DFT results

PBEsol predicts that Ge hopping between interstitial positions in IGZO (InGaZnO₄) (space group P2/m, monoclinic) (with its cations ordered, path: the lowest for long-range travel along one line, charge +2) (remark: a rival form or path lies close; not checked against measurements) has a lowest eigenvalue of the saddle-point elastic dipole tensor relative to the orientation-averaged ground state (positive for lattice expansion) of -2.3 eV, a middle principal value of the elastic dipole difference between the transition state and the orientational average of the ground state, positive for expansion of 2.4 eV and a maximum eigenvalue of the elastic dipole difference P_saddle − ⟨Pgs⟩, with ⟨ ⟩ the average over orientations (positive = expansive) of 4.9 eV.